Computed values

CuI8In2Na [P3m1], (2+2) SL; PBE+D3(BJ); density of states within about 0.4 eV of the Fermi energy: 0.753 states/eV per atom; spin polarization near E_F: -3.98 %; largest local spin magnetic moment μ_spin: 0.114 μ_B